First-principles data

hydroxylated α-cristobalite SiO2(101) (single silanols, 4.9 OH/nm²), band of the Si-O stretch of OH bonded to Si (mixed with the bend of OH bonded to Si; motion of the slab's own bonds; 4 modes per cell) at the reacting site before the step O-H* + Hf(MeCp)2Me(OMe) → O-Hf(MeCp)2(OMe)* + CH4, cell area 1.6 nm²
functional: r²SCAN+rVV10
remark: not checked against measurements
absolute IR intensity A per cell (E-field perpendicular to the surface): 370 km/mol

clean Si(001)-(2×1) surface, band of the As-H stretch of AsH2 bonded to Si (the lower in wavenumber of 2 such; one mode per cell) at the reacting site after the step AsH3(g) → AsH2* + H* (at the two atoms of one dimer (bare Si and bare Ge)), cell area 2.4 nm²
functional: rev-vdW-DF2
remark: not checked against measurements; the product may have lower forms
absolute IR intensity A per cell (E-field perpendicular to the surface): 0.9 km/mol

Ge(100)-(2×1) with the dangling bond of each dimer atom saturated by H, band of the antisymmetric deformation of CH3 bonded to N (12 modes per cell) at the reacting site after the step Ge-H* + Hf(NMe2)4 → Ge-Hf(NMe2)3* + HNMe2, cell area 1.3 nm²
functional: PBEsol
remark: not checked against measurements; the product may have lower forms; rough, from few k-points
per-cell infrared absorption intensity summed over x and y in the surface plane: 150 km/mol

β-Si3N4(0001) with surface densities of 6.0 nm⁻² for NH2 and 6.0 nm⁻² for NH, band of the wag of NH2 bonded to N (mixed with the N-N stretch of NH2 bonded to N; one mode per cell) at the reacting site after the step N-MoF5* + N2H4 → N-MoF4(NHNH2)* + HF (earlier: MoF6 binds at N-H and loses F as HF; one surface proton had also moved), cell area 1.5 nm²
functional: PBEsol
remark: not checked against measurements; the product may have lower forms
absolute IR intensity A per cell (E-field perpendicular to the surface): 96 km/mol

H-covered 4H-SiC(000-1) with bilayer steps, band of the Si-H stretch of SiH bonded to three C (2 modes per cell) at the reacting site before the step H* + H* → H2(g) (at two neighbouring atoms of a step's edge (Si-H and Si-H); with very narrow terraces), 2.6 nm² cell
functional: PBEsol
remark: not checked against measurements
absolute IR intensity A per cell (E-field perpendicular to the surface): 11 km/mol

bare Cu(111), band of the skeletal bend at CH bonded to two C (mixed with the skeletal bend at CH bonded to two C and Cu; skeletal bend at C bonded to two C and N; the 5th highest in wavenumber of 5 such; one mode per cell) at the reacting site after the step aniline → NHPh* + H* (aniline dissociates at a bond to H), 0.9 nm² cell
functional: PBEsol
remark: not checked against measurements; the product may have lower forms
absolute IR intensity A per cell (E-field perpendicular to the surface): 0.3 km/mol

hydroxylated (-111) surface of monoclinic HfO2 with 2.3 terminal OH/nm² and 2.3 bridging OH/nm², band of the bend of OH bonded to two Hf (the 3rd highest in wavenumber of 4 such; one mode per cell) at the reacting site after the step O-H* + SiMe3(NMe2) → O-SiMe3* + HNMe2, cell area 1.3 nm²
functional: PBEsol
remark: not checked against measurements; the product may have lower forms; rough, from few k-points
per-cell infrared absorption intensity summed over x and y in the surface plane: 170 km/mol

hydroxyl-bearing (111) face of In2O3 (bixbyite structure) with 3.4 OH per nm² in bridging sites, band of the bend of OH bonded to three In (the higher in wavenumber of 2 such; 3 modes per cell), cell area 1.8 nm²
functional: rev-vdW-DF2
remark: not checked against measurements
absolute IR intensity A per cell (E-field perpendicular to the surface): 0.5 km/mol

diamond(100)-(2×1), with one H on each dimer atom, band of the C-H stretch of CH bonded to three C (mixed with the motion of the slab's own bonds; 16 modes per cell), cell area 1.0 nm²
functional: rev-vdW-DF2
remark: not checked against measurements
absolute IR intensity A per cell (E-field perpendicular to the surface): 150 km/mol

clean Ru(0001) surface, band of the in-plane vibration of H bonded to three Ru (the lower in wavenumber of 2 such; one mode per cell) at the reacting site before the step NMe2* + H* → HNMe2 (earlier: HNMe2 dissociates at a bond to H), cell area 1.0 nm²
functional: PBEsol
remark: not checked against measurements
absolute IR intensity A per cell (E-field perpendicular to the surface): 0.0 km/mol

AlN(0001) with three OH and one H2O per four surface Al atoms (one adsorbate on each), band of the torsion of OH2 bonded to Al (mixed with the Al-O stretch of OH bonded to Al; bend of OH bonded to Al; one mode per cell), cell area 1.0 nm²
functional: rev-vdW-DF2
remark: not checked against measurements; the slab has an unscreened polarization field
absolute IR intensity A per cell (E-field perpendicular to the surface): 30 km/mol

hydroxylated wurtzite ZnO(0001), with 5.6 bridging OH per nm², band of the skeletal bend at Mo bonded to Cl and four O (mixed with the Zn-O stretch of O bonded to Mo and Zn; the higher in wavenumber of 2 such; one mode per cell) at the reacting site after the step O-H* + MoO2Cl2 → O-MoO2Cl* + HCl, 1.1 nm² cell
functional: r²SCAN+rVV10
remark: not checked against measurements; the slab has an unscreened polarization field; the product may have lower forms
absolute IR intensity A per cell (E-field perpendicular to the surface): 3.0 km/mol

H-terminated Si0.5Ge0.5(100)-(2×1) (one H per dimer atom), band of the symmetric Si-C stretch of CH3 bonded to Si (one mode per cell) at the reacting site after the step Si-H* + SiMe3(NMe2) → Si-SiMe3* + HNMe2, cell area 1.2 nm²
functional: rev-vdW-DF2
remark: not checked against measurements; one random arrangement of the alloy; the product may have lower forms
absolute IR intensity A per cell (E-field perpendicular to the surface): 4.5 km/mol

hydroxylated m-ZrO2(-111) surface (coverages in nm⁻²: terminal OH 2.3, bridging OH 2.3, H2O 2.3), band of the Zr-O stretch of OH bonded to Zr (3 modes per cell), cell area 1.3 nm²
functional: PBEsol
remark: not checked against measurements; less sure, as it couples to atoms that were held; rough, from few k-points
per-cell infrared absorption intensity summed over x and y in the surface plane: 36 km/mol

clean Mo(110) surface, band of the antisymmetric C-H stretch of CH3 bonded to C (2 modes per cell) at the reacting site after the step EtSH → SEt* + H* (EtSH dissociates at a bond to H), cell area 1.1 nm²
functional: rev-vdW-DF2
remark: not checked against measurements; the product may have lower forms
absolute IR intensity A per cell (E-field perpendicular to the surface): 6.7 km/mol

hydroxylated α-Al2O3(0001) slab bearing 15.3 bridging OH per square nanometer of surface, band of the C-C stretch of CH bonded to two C and Hf (mixed with the C-C stretch of CH bonded to two C; bend of CH bonded to two C and Hf; the 3rd highest in wavenumber of 4 such; one mode per cell) at the reacting site after the step O-H* + Hf(MeCp)2Me(OMe) → O-Hf(MeCp)2(OMe)* + CH4, cell area 1.4 nm²
functional: r²SCAN+rVV10
remark: not checked against measurements; the product may have lower forms
absolute IR intensity A per cell (E-field perpendicular to the surface): 0.8 km/mol